Simulation summary

r2SCAN gives Al2Ga4SbP2N3 (space group Pm) (remark: doubtful: it includes the strain energy of another functional's geometry) an energy relative to the composition-weighted average of Ga4Al2P3N3 and Ga4Al2Sb3N3 in their Pm forms of 95.27 meV per atom.